First-principles data

Compound & Theory & W-C distance (reacting bond in the first reactant) [Å] & W-C Mayer bond order (reacting bond in the first reactant) & Hirshfeld charge on the W in the first reactant [e] \\
\hline
the gas-phase insertion W(CH3)6 + SiH2 → W(SiH2CH3)(CH3)5 & ωB97X-D3(BJ) & 2.13 & 1.09 & 0.64 \\